With r2SCAN meta-GGA, we obtain for Ba$_{3}$Fe$_{2}$O$_{5}$F$_{2}$ (space group I4/mmm) a ρ of 5.97 g/cm³, an energy above the convex hull of competing phases of -5 meV/atom and an atomization energy per atom of 5.42 eV/atom. With r2SCAN+rVV10, we obtain for ThMnGeO (space group P4/nmm) a ρ of 8.91 g/cm³, an energy above the convex hull of competing phases of 12 meV/atom, an atomization energy per atom of 6.15 eV/atom and an electronic density of states at the Fermi level N(E$_{F}$) of 0.04 per eV per atom.